RPBE against the same mixture gives SrCuAs (P63/mmc) (compare: mixture) an energy above the competing-phase mixture (RPBE) of -83 meV atom⁻¹.

r2SCANh predicts that trigonal TlCu₃Se₂ (No. 164) has a magnetization M of 0.00 μB/atom.

r²SCAN predicts that monoclinic Hf₂GeO₆ (No. 15) has a formation energy from the elements of -3.07 eV/atom.

r2SCAN+rVV10 gives cubic Cs₂MnF₆ (No. 225) (remark: the magnetic order is undecided) a largest local moment of 2.43 μB, a μ_0M_s of 0.20 T and a ferromagnetic stabilization energy relative to the lowest competing magnetic order of 0.0 meV per magnetic atom.

r²SCAN gives orthorhombic NiPtO₂(OH)₂ (No. 43) a D_calc of 8.08 g/cm^3, an energy relative to the most stable decomposition products of -54 meV atom⁻¹ and an E_coh of 4.28 eV/atom.

HSE06 gives KAgZnO2 (Cmcm) a computed E_gap of 2.01 eV.

r²SCAN predicts that monoclinic KTaO₂(TeO₃) (No. 12) has a formation energy from the elements of -2.19 eV/atom.

r²SCAN gives tetragonal URh₂Si₂ (No. 139) a magnetization M of 0.00 μB/atom.